Computed values

Within r2SCAN, an O atom (bonded to 2 In and 2 Zn; 3.19 Å from the defect) at an O vacancy (charge 0; the missing O was bonded to 1 In, 1 Ga and 1 Zn; nearest metals Ga at 1.6 Å, In at 2.4 Å, Zn at 2.5 Å, Zn at 2.8 Å and In at 3.0 Å) in amorphous InGaZnO₄ cooled from the melt at 270 K/ps (remark: such values missed their lab check; a learned potential made the glass; it may ionize in a larger cell) is found to have a ¹⁷O quadrupolar coupling constant C_Q of -3.15 MHz and an asymmetry η_Q of the quadrupole coupling tensor of 0.67.